Calculated properties

compound & symmetry & case & method & remark & Voronoi spin population of the atom [electrons] \\
\hline
diamond cubic Si & Fd-3m & vacancy of Si next to a vacancy of Si, charge +1, spin 1/2, about C2h symmetry, nucleus: Si with 3 Si at 2.36 to 2.44 Å, 3.7 Å from the atom with the most spin, mean of 4 alike & PBEsol on HSE06 geometries & the ground state is unsure; not the lowest state that a search found & 0.019 \\